polar orthorhombic (Pca21) Hf0.5Zr0.5O2 with Gd on 12.5% of the cation sites and Ta on 12.5% of the cation sites (no applied stress, Hf12Zr12Gd4Ta4O64 quasirandom supercell (one configuration), homogeneous reversal via polar-spacer layer interchange) was studied in r²SCAN (remark: not checked against measurements; another path to the same state is lower), where its switching barrier equals 40.8 meV per formula unit.
Within r²SCAN, ZrO2 in the polar orthorhombic Pca2_1 phase ((001) film under -2% biaxial strain, lowest of the unconstrained polarization-reversal paths found, 32 f.u. reversed) (remark: not checked against measurements; the path passes a structure below both polar states) is found to have a switching barrier of 27.8 meV per formula unit.